Computed values

diffusion Monte Carlo on cohesion (with LDA's fixed nodes, against r2SCAN) predicts that BaBe2(BO3)2 (#12) has a cohesive energy correction ΔE_coh from diffusion quantum Monte Carlo of -0.07 eV atom⁻¹. diffusion Monte Carlo on cohesion (with LDA's fixed nodes, against r2SCAN) predicts that magnesium beryllium arsenide (MgBe2As2) (#164) has a cohesive energy correction ΔE_coh from diffusion quantum Monte Carlo of -0.20 eV atom⁻¹. diffusion Monte Carlo on cohesion (with LDA's fixed nodes, against r2SCAN+rVV10) predicts that Sc2CBr2 (#164) has a cohesive energy correction ΔE_coh from diffusion quantum Monte Carlo of -0.19 eV atom⁻¹. diffusion Monte Carlo on cohesion (with LDA's fixed nodes, against r2SCAN) predicts that Ca2Y2BeN4 (P4/nmm) has a cohesive energy correction ΔE_coh from diffusion quantum Monte Carlo of -0.06 eV atom⁻¹. diffusion Monte Carlo on cohesion (with LDA's fixed nodes, against r2SCAN+rVV10) gives C3N3Cl3 (#15) a cohesive energy correction ΔE_coh from diffusion quantum Monte Carlo of -0.20 eV atom⁻¹. diffusion Monte Carlo on cohesion (with LDA's fixed nodes, against r2SCAN+rVV10) gives BeSe2O5 (#5) a cohesive energy correction ΔE_coh from diffusion quantum Monte Carlo of -0.26 eV atom⁻¹. diffusion Monte Carlo on cohesion (with LDA's fixed nodes, against r2SCAN) predicts that monoclinic As2Se3 has a cohesive energy correction ΔE_coh from diffusion quantum Monte Carlo of -0.01 eV atom⁻¹. diffusion Monte Carlo on cohesion (with LDA's fixed nodes, against r2SCAN+rVV10) predicts that lithium beryllium phosphide (LiBeP) (#129) has a cohesive energy correction ΔE_coh from diffusion quantum Monte Carlo of -0.27 eV atom⁻¹.